Simulation summary

* bare Pt(111), Si atom (in C5H16NSi2; bonded to N and 2 C, and to Pt of the surface) of reacted SiMe3(NHSiMe3) (split into C5H16NSi2 (on Pt) and CH3 (on Pt)), coverage 0.94 per nm²: r2SCAN+rVV10 (remark: other products may be lower) Si–N bond length 1.83 Å, Si–C bond length 1.88 Å, bond length between adsorbate Si and surface Pt 2.30 Å, height z (z = 0 at the top heavy atom of the adsorbate-free surface) 2.3 Å